Computed values

Calculations on LaCsO₂ (R3̄m, rhombohedral) with DFT (r2SCAN) (remark: doubtful: it includes the strain energy of another functional's geometry) yield a ΔHf of -2.85 eV/atom. Calculations on CoMn₃ (P4̄m2, tetragonal) with MACE-MPA-0 (machine-learned potential) yield a ΔHf of -0.06 eV/atom. Calculations on TlSe-type In₀.₅Ga₀.₅Se (starting from the P4/ncc structure) with SCAN (remark: doubtful: it includes the strain energy of another functional's geometry) yield a ΔHf of -0.57 eV/atom. With DFT (LDA), we obtain for Hg₂Mg₂Se₃S (Pm, monoclinic) (remark: doubtful: it includes the strain energy of another functional's geometry) a ΔHf of -0.74 eV/atom. As measured, MgMoO4 (C2/m) has a formation enthalpy of -1400.8 kJ/mol (298 K). With DFT (r2SCAN), we obtain for wolframite-type MgMoO4 (P2/c) a ΔHf of -2.54 eV/atom. With LAK, we obtain for AsSnPS6 (R3) (remark: doubtful: it includes the strain energy of another functional's geometry) a ΔHf of -0.05 eV/atom. Calculations on Hg₃SnS₄ (Amm2, orthorhombic) with DFT (r2SCAN) (remark: doubtful: it includes the strain energy of another functional's geometry) yield a ΔHf of -0.15 eV/atom. Calculations on Au3Cd2AsO6 (C2/m) with MACE-MPA-0 (machine-learned potential) yield a ΔHf of -0.83 eV/atom. Calculations on In₃AuPd (P2/m, monoclinic) with BLYP (remark: doubtful: it includes the strain energy of another functional's geometry) yield a ΔHf of -0.20 eV/atom. With vdW-DF3-opt2, we obtain for InCu₂Pd₄Y (R3̄m, rhombohedral) (remark: doubtful: it includes the strain energy of another functional's geometry) a ΔHf of -0.49 eV/atom. Calculations on GaYI (P3̄m1, trigonal) with vdW-DF2 yield a ΔHf of -1.15 eV/atom. With MACE-MPA-0 (machine-learned potential), we obtain for NaP₃O₈ (C2/m, monoclinic) a ΔHf of -2.18 eV/atom. Calculations on Mn6FeAlO2 (Fm-3m) with MS-B86bl yield a ΔHf of -0.34 eV/atom. Calculations on Zn₂AgSc₃ (P3̄m1, trigonal) with DFT (r2SCAN) yield a ΔHf of -0.37 eV/atom. Calculations on Ba4SbTe2I (I4/mmm) with PET-MAD-S 1.6+D3(BJ) (machine-learned potential) yield a ΔHf of -1.98 eV/atom. With DFT (PBEsol), we obtain for CuLaSbS (R3̄m, rhombohedral) a ΔHf of -1.01 eV/atom. With DFT (r2SCAN), we obtain for Cu₂Ag (Cmcm, orthorhombic) a ΔHf of 0.11 eV/atom. Calculations on Sc₄La₂Sb₂S (Cm, monoclinic) with hybrid DFT (HSE06) (remark: doubtful: it includes the strain energy of another functional's geometry) yield a ΔHf of -1.00 eV/atom. With r2SCAN+rVV10, we obtain for Al₅NiPtRu₃ (P4mm, tetragonal) a ΔHf of -0.82 eV/atom. Calculations on C₁₂H₃₂N₂O₉ (C2, monoclinic) with rVV10 yield a ΔHf of -0.47 eV/atom. Calculations on MoSeTe (Cm, monoclinic) with DFT (r2SCAN) (remark: doubtful: it includes the strain energy of another functional's geometry) yield a ΔHf of -0.50 eV/atom. When AgGaTe2 (I-42d) is measured, the formation enthalpy is -140.2 kJ/mol. Calculations on silver gallium telluride (AgGaTe₂) (Amm2, orthorhombic) with DFT (PBEsol) yield a ΔHf of -0.15 eV/atom. Calculations on TaZrLu₂N₄ (P2/m, monoclinic) with DFT (r2SCAN) yield a ΔHf of -1.83 eV/atom. With MACE-MPA-0 (machine-learned potential), we obtain for Cr2GaN (P63/mmc) a ΔHf of -0.35 eV/atom. Calculations on cubic potassium cadmium fluoride with hybrid DFT (HSE06) yield a ΔHf of -2.54 eV/atom. Calculations on AgAlSiS4 (I-4) with RPA@r2SCAN yield a ΔHf of -0.95 eV/atom. With DFT (PBEsol), we obtain for V₂Ta₂Si₄As₃P (I4mm, tetragonal) a ΔHf of -0.56 eV/atom. With DFT (r2SCAN), we obtain for Cu2ZnSnS2Se2 (P1) a ΔHf of -0.53 eV/atom. Calculations on Be4FeSn (F-43m) with DFT (r2SCAN) yield a ΔHf of 0.11 eV/atom. With vdW-DF2, we obtain for In₂CuAu₂Ag (P3m1, trigonal) (remark: doubtful: it includes the strain energy of another functional's geometry) a ΔHf of 0.28 eV/atom. With hybrid DFT (HSE06), we obtain for CoNiAlSi2 (P2/c) (remark: doubtful: it includes the strain energy of another functional's geometry) a ΔHf of -0.45 eV/atom. With DFT (PBEsol), we obtain for Al₆InAs₃Sb₄ (R3m, rhombohedral) a ΔHf of -0.18 eV/atom.